crystal & case & theory & remark & mean adsorption energy per N atom (N taken from gaseous NH3 minus 3/2 H2, negative if exothermic) [eV] \\
\hline
layer of atomic N on the Ru(0001) surface & 10.5 N atoms per nm² & BEEF-vdW on rescaled rev-vdW-DF2 geometries & the same calculation in rev-vdW-DF2 missed its lab check on pure metals; metastable, as a structure with two adatoms bonded lies lower & 0.65 \\
layer of atomic N on the Al-terminated θ-CuAl2(001) surface & 9.6 N atoms per nm² & BEEF-vdW on rescaled rev-vdW-DF2 geometries & the same calculation in rev-vdW-DF2 missed its lab check on pure metals; the layer reconstructs the surface, and other reconstructions may be lower; metastable, as a structure with another adatom moved lies lower & -0.56 \\
a layer of atomic N on the Pt(111) surface & 4.2 N atoms/nm² & r²SCAN+rVV10 on rescaled rev-vdW-DF2 geometries & the same calculation in rev-vdW-DF2 missed its lab check on pure metals; metastable, as a structure with two adatoms bonded lies lower & 1.34 \\
a layer of atomic N on the Rh(111) surface & 5.3 N atoms/nm² & BEEF-vdW on rescaled rev-vdW-DF2 geometries & the same calculation in rev-vdW-DF2 missed its lab check on pure metals & 0.65 \\
a layer of atomic N on the Ni/Si-terminated NiSi(111) surface & axes b < a < c, 5.2 N atoms/nm² & r²SCAN+rVV10 on rescaled rev-vdW-DF2 geometries & the same calculation in rev-vdW-DF2 missed its lab check on pure metals; the layer reconstructs the surface, and other reconstructions may be lower & 0.09 \\
a layer of atomic N on the Al/Sc-terminated Al3Sc(111) surface & 4.6 N atoms/nm² & RPBE on rescaled rev-vdW-DF2 geometries & the same calculation in rev-vdW-DF2 missed its lab check on pure metals & -0.22 \\
a layer of atomic N on the Si-terminated C54-TiSi2(111) surface & axes a < b < c, 4.4 N atoms/nm² & BEEF-vdW on rescaled rev-vdW-DF2 geometries & the same calculation in rev-vdW-DF2 missed its lab check on pure metals; the clean surface is partly reconstructed & -0.37 \\